Crystal; Theory; Remark; Result
Ti₅Si₄ (001)/BaHfN₂ (001) interface; r2SCAN+rVV10; this method failed a lab check: work of separation; work of separation W_sep 1.77 J m-2
YB₆ (111)/TiN (100) interface; r2SCAN+rVV10; -; "work of separation W_sep 1.26 J m-2; minimum distance across the interface d_min 1.56 Å; contact potential across the interface 1.17 eV"
SrS (100)/MoSe₂ (0001) interface; r2SCAN+rVV10; -; "work of separation W_sep 0.374 J m-2; minimum distance across the interface d_min 3.57 Å; interfacial dipole -0.221 eV"
GaF₃ (01-12)/HfO₂ (001) [Pbca] interface, fit 3; r2SCAN+rVV10; -; "work of separation W_sep 1.73 J m-2; minimum distance across the interface d_min 1.91 Å; interfacial dipole 0.619 eV"